DFT results

ZnTi (P4/nmm), on the lattice of TiAg by DFT-PBEsol (remark: without LO-TO splitting) => highest-frequency Γ mode without LO–TO splitting 231 cm⁻¹
Ga2Ag2SeSTe2 (P1) by DFT-r2SCAN (remark: without LO-TO splitting) => highest-frequency Γ mode without LO–TO splitting 319 cm⁻¹